Simulation summary

Q: What does HSE06 on r2SCAN geometries give for an O atom (bonded to 3 In and 1 Zn; 3.31 Å from the defect) at interstitial H (charge +1; as a hydroxyl; nearest metals Ga at 2.3 Å, Ga at 2.4 Å, In at 2.6 Å, Ga at 3.0 Å and Ga at 3.0 Å) in InGaZnO₄ quenched into the amorphous state at 3 K ps⁻¹ (remark: such values missed their lab check; a learned potential made the glass; the sign means little, as η is near 1)?
A: The ¹⁷O C_Q is 2.50 MHz.

Q: What does r2SCAN with semicore states give for an O atom (bonded to 3 In and 1 Ga at 1.83 to 2.58 Å) in a-InGaZnO (In:Ga:Zn = 2:1:1) (defect-free, quenched sample 5) (remark: such values missed their lab check; a learned potential made the glass)?
A: The ¹⁷O C_Q is 3.72 MHz.